DFT results

Q: What does r2SCAN+rVV10 give for antipolar orthorhombic (Pbca) ZrO2 with N on 3.12% of the anion sites and F on 3.12% of the anion sites (variable-cell relaxation to zero stress, Zr32O60N2F2 supercell)?
A: The effective coordination number of F is 3.0 and the mean bond length of F is 2.262 Å.